{"compound": "zircon (ZrSiO4)", "system": "F–H defect pair (F_{O}–H_{i}), charge-state-specific ground-state geometry", "method": "DFT (r2SCAN)", "remark": "not checked against measurements", "V_rel (q = -1, E_F = VBM) [Å3]": 5.8, "relaxation volume at charge -1, Fermi level at the bottom of the conduction band [Å3]": 1.3}
{"compound": "titanium trialuminide", "space_group": "I4/mmm", "system": "interstitial Cl atom (Cl_{i}), Strukturbericht D0_22", "method": "DFT (r2SCAN)", "remark": "a host atom left its site as it relaxed", "relaxation volume V_rel calculated with a supercell of 256 lattice sites [Å3]": 26.6, "minimum interatomic distance between the defect atom and Al [Å]": 2.10}
{"compound": "HfZrO4", "space_group": "Pc", "system": "Ti on Hf's site next to interstitial H, an ordered alloy, in its lowest form at each charge", "method": "DD-r²SCAN", "remark": "not checked against measurements", "V_rel (q = -2, E_F = VBM) [Å3]": 3.0, "relaxation volume at charge -2, Fermi level at the bottom of the conduction band [Å3]": -1.4}
{"compound": "indium gallium zinc oxide", "space_group": "P2/m", "system": "Hf–vacancy defect pair (Hf_{In}–Vac_{Ga}), cation-ordered phase, lowest-total-energy configuration at each defect charge", "method": "HSEsol", "remark": "not checked against measurements", "V_rel (q = -2, E_F = VBM) [Å3]": 1.2, "relaxation volume at charge -2, Fermi level at the bottom of the conduction band [Å3]": -6.1, "biaxial strain coefficient of the formation energy ((001) plane, tensile strain positive) in charge state -2, Fermi energy at the valence-band maximum [meV/%]": -235, "dE_f/dε (uniaxial stress ∥ [100], tensile ε > 0, q = -2, E_F = E_VBM) [meV/%]": -32}